PET-OMat-S (machine-learned potential) predicts that Hf2NiAg [Fm-3m] has a volume per atom of 17.9 Å³ per atom.

HSE06 predicts that tetragonal KAgC2 [P4_2/mmc] has a volume per atom of 26.3 Å³ per atom.

PET-OMAD-S (machine-learned potential) gives orthorhombic LaPtPdAu [Pmmm] (remark: without LO-TO splitting) a highest Γ-point phonon frequency of 135 1/cm.

PBEsol+DMFT predicts that A15 Mo3Sn [Pm-3n] (-0.8% biaxial strain in the (110) plane) has a max. long-lived d moment (PM state) of 0.093 μB, an instantaneous d-shell moment (maximum over sites) of 1.765 μB and a quasiparticle mass renormalisation of 1.119.

GW (G0W0@PBEsol) gives cubic TaIrSi [F-43m] a theoretical E_g (direct) of 1.981 eV.

HSE06 predicts that stannite Cu2ZnGeSe4 [I-42m] (+3.6% shear strain between [001] and [100]) has a theoretical band gap E_g of 0.88 eV. Measurements on unstrained Cu2ZnGeSe4 (tetragonal) find a band gap of 1.63 eV.

HSE06 gives 2H-SiGe (1 GPa) a theoretical E_g (direct) of 1.107 eV.

vdW-DF-cx gives cubic Rb2CdZnF6 [Fm-3m] a theoretical E_g (direct) of 3.570 eV.

HSE12 gives BaSrIn4S4Se4 [C222] (at 4 GPa) (remark: without LO-TO splitting) a highest Γ-point phonon frequency of 373 1/cm.

r²SCAN predicts that Y3Zn2Al [C2/m] has a unit cell dimension a of 8.767 Å, a length of lattice vector b of 5.064 Å, a unit-cell parameter c of 6.216 Å, a density of 5.108 g/cm^3, a mean distance to the closest neighbouring atom of 3.089 Å and a mean bond length at the Al site for 8-fold coordination of 3.115 Å.

PET-OMat-S (machine-learned potential) gives rhombohedral MgCd4Se2Te3 [R3m] (remark: without LO-TO splitting) a highest Γ-point phonon frequency of 262 1/cm.

r²SCAN gives LaZr2Ir2 [I4/mmm] (at 2 GPa) a minimum optical phonon frequency ω_min at the Γ point (imaginary modes negative) of 76.76 1/cm.